formula; symmetry; system; functional; remark; result
α-cristobalite SiO2(101) with a single-silanol surface concentration of 4.9 × 10¹⁴ cm⁻²; -; "reaction O-Sn(NMe2)3* + H2O2 → O-Sn(NMe2)2(OOH)* + HNMe2 (co-reactant's ligand exchange; following O-H* + Sn(NMe2)4 → O-Sn(NMe2)3* + HNMe2; the grafted Sn is bonded to one O of the surface), in-plane supercell area of 1.63 nm²"; r2SCAN+rVV10; -; "zero-point correction to the activation barrier (from the adsorbed state) -0.08 eV; zero-point correction to the transition-state energy (relative to the separated reactants) 0.00 eV; zero-point correction to the adsorption energy before reaction 0.08 eV; zero-point correction to the reaction energy (from the separated reactants to the separated products) 0.04 eV"
rhombohedral BTO; -; Si-on-Ba substitution; r2SCAN with HSE06 band edges; such peaks were too low in GaN; emission peak if radiative (hole capture at charge 0) 1.92 eV
gaseous Ga(allyl)2; -; name: bis(allyl)gallium; binary-encounter-Bethe (BEB) theory on G0W0 levels//ωB97X-D3(BJ); not checked against measurements; "total electron-impact ionization cross section at 50 eV 19.3 Å²; total electron-impact ionization cross section at 70 eV 20.1 Å²; total electron-impact ionization cross section at 100 eV 19.3 Å²; total electron-impact ionization cross section at 200 eV 15.3 Å²; total electron-impact ionization cross section at 500 eV 9.10 Å²; total electron-impact ionization cross section at 1000 eV 5.60 Å²"
bixbyite In2O3; Ia-3; Mo on In's site next to Si on In's site, charge +2, spin 1, on the In site with 6 O at a mean 2.19 Å and the In site with 6 O at a mean 2.19 Å, about C1 symmetry, nucleus: In with 6 O at 2.12 to 2.33 Å, 3.4 Å from the atom with the most spin; hybrid DFT (HSE06); "rough, as it's sensitive to the k-mesh; the isotropic part lacks core polarization"; "isotropic ¹¹⁵In hyperfine coupling a 55.5 MHz; axial ¹¹⁵In hyperfine coupling b (A∥ = a + 2b) 1.02 MHz"
added strontium atom in sp²-hybridized amorphous BN; -; midgap Fermi level; r2SCAN+rVV10 on r2SCAN geometries; "not checked against measurements; the glass is a bond-switching model"; most stable charge state 2 e
the reaction Ru(Cp)* + H* → Ru* + CpH* on Ru(10-15); -; -; harmonic transition-state theory on optB88-vdW//rev-vdW-DF2; "the same calculation in rev-vdW-DF2 missed its lab check on barriers; an adsorbate's ring lies on the surface, and has nearly left its metal; the saddle is only one stage's, and another may be higher; the barrier may be far too high, as the path may not begin at the reactant's lowest pose; DFT didn't follow the whole path"; "log10 of the forward rate constant in s⁻¹ (200 °C, per site at unit coverages) -4.2; log10 of the forward rate constant in s⁻¹ (300 °C, per site at unit coverages) -1.2; log10 of the forward rate constant in s⁻¹ (400 °C, per site at unit coverages) 0.9"
hafnium (Hf); P6_3/mmc; migration of the C interstitial; PBEsol on rescaled r2SCAN geometries; the same calculation in r2SCAN missed its lab check on diffusivities; "migration barrier for diffusion in three dimensions (without zero-point energy) 2.75 eV; migration barrier for diffusion in three dimensions (with zero-point energy from r2SCAN) 2.72 eV"
attack of HF2⁻(aq) that breaks the Zr–O bond of Zr(OSiH3)2(OH)-OSiH3 (a cluster representing zirconium silicate); -; 3 extra explicit H2O, [etchant] = 1 M, incoming ligand coordinates to the metal first; ωB97M-V/C-PCM//B3LYP-D4; "this method missed its lab check; another path, with a much lower barrier, may be taken instead; the metal has fewer neighbors than in many solids, so may react far more easily than its film; the metal may hold too few waters; ωB97M-V's barriers on metals are below measured ones; forms with a further bridge, which can be much lower, were left out"; "Gibbs energy barrier at 25 °C (largest rise from the reactants or any minimum reached first) 70.1 kJ/mol; log10 of the Eyring rate per bond in s⁻¹ (25 °C, 1 mol/L of etchant) 0.5"
isolated W atom on Cu(100) precovered with 1/4 monolayer of O; -; -; DFT-PBEsol; "the same calculation in r2SCAN+rVV10 missed its lab check on metal adatoms; the adatom is metastable, as it's lower once it enters or rearranges the surface; the added element's arrangement is assumed"; adsorption energy from the free atom (negative if bound) -3.281 eV
AlN; P63mc; ordered alloy with C on 1 of 8 Al sites, wurtzite structure, neutral Al7CN8 cell of symmetry Cm, in tension along [0001], other stresses relaxed; HSE06 on r2SCAN geometries; "not checked against measurements; the cell distorts with no load, and only one orientation of that was followed; earlier instabilities weren't tested"; ideal tensile strength (estimated at r2SCAN's peak strain) 33.4 GPa
3C-SiC; F-43m; Ni on Si's site, 3C polytype, charge -1, spin 3/2, about Td symmetry; PBEsol on HSE06 geometries; -; "net spin on all the C atoms 1.36 electrons; net spin on all the Ni atoms 1.24 electrons; net spin on all the Si atoms 0.40 electrons"
dissociative step CoI → Co + I with all species adsorbed on Co/Si-terminated CoSi2(110); -; -; optB88-vdW//rev-vdW-DF2; the same calculation in rev-vdW-DF2 missed its lab check; activation barrier from the adsorbed reactant 0.21 eV